DFT results

1. Ba3(BO3)P (space group P6_3/mmc): r2SCAN+rVV10 magnetic moment 0.00 μB per atom
2. RbScP4O12 (space group C2/c): r2SCAN+rVV10 magnetic moment 0.00 μB per atom
3. CaMgAl (space group Cmcm): r2SCAN magnetic moment 0.00 μB per atom
4. Sc3Zr2N4 (space group C2/m): r2SCAN magnetic moment 0.00 μB per atom